- V<sub>3</sub>W<sub>2</sub>Mo (Cmmm): DFT (r2SCAN) mean atoms-in-molecules (AIM) charge on V 0.60 e, mean atoms-in-molecules (AIM) charge on W -0.67 e, mean atoms-in-molecules (AIM) charge on Mo -0.47 e
- CuHgH2F8 (P-1): r2SCAN+rVV10 magnitude of the Cu spin magnetic moment with spin-orbit coupling 0.15 μ_B, total spin moment M<sub>spin</sub> with spin–orbit coupling (SOC) 0.33 μB per formula unit
- LaNd<sub>3</sub>O<sub>6</sub> (R-3): DFT (r2SCAN) electron mass m* in the basal (ab) plane 0.53 m0, electron effective mass along [001] 0.45 m0
- Li3Ni2CoO6 (C2/m): r2SCAN+U main component V<sub>zz</sub> of the EFG tensor at Ni -7.74 ×10²¹ V/m², quadrupole asymmetry parameter for nickel 0.13, absolute value of the nuclear quadrupole coupling constant of nickel 30.3 MHz, highest ν<sub>NQR</sub>(Ni) 15.2 MHz, main component V<sub>zz</sub> of the EFG tensor at Co 3.97 ×10²¹ V/m², quadrupole asymmetry parameter for cobalt 0.26
- Ba<sub>3</sub>Au<sub>2</sub>Al<sub>7</sub> (R-3m): DFT (r2SCAN) bare conduction-electron plasma energy E<sub>p</sub> 4.35 eV, minimum principal-axis bare plasma energy ħω_p,min 4.25 eV, lowest plasmon energy ħω_pl 11.15 eV, localised surface plasmon Q factor (−ε<sub>1</sub>/ε<sub>2</sub>) for 633 nm light 0.32, solar absorptance of an opaque sample 36 %, fraction of daylight transmitted by a 10-nm-thick film 24 %
- La<sub>2</sub>GeSe (Pmmn): r2SCAN+rVV10 solar absorptance of an opaque sample 63 %, fraction of daylight transmitted by a 10-nm-thick film 47 %, width of the photon-energy range with hyperbolic dispersion 0.00 eV, interband ε<sub>2</sub> averaged over 800–2500 nm 15
- LaAu<sub>2</sub>Ga<sub>3</sub> (C2/m): DFT (r2SCAN) orbital-resolved DOS at E<sub>F</sub> for La 5d (eV⁻¹ per La atom) 0.75, orbital-resolved DOS at E<sub>F</sub> for La 4f (eV⁻¹ per La atom) 0.13, orbital-resolved DOS at E<sub>F</sub> for Au 5d (eV⁻¹ per Au atom) 0.097, orbital-resolved DOS at E<sub>F</sub> for Ga 4s (eV⁻¹ per Ga atom) 0.046, orbital-resolved DOS at E<sub>F</sub> for Ga 4p (eV⁻¹ per Ga atom) 0.39
- Sr<sub>2</sub>AlO<sub>4</sub> (I4/mmm): DFT (r2SCAN) interband contribution to ε<sub>2</sub> at 3 eV 0.29, interband contribution to ε<sub>2</sub> at 5 eV 0.01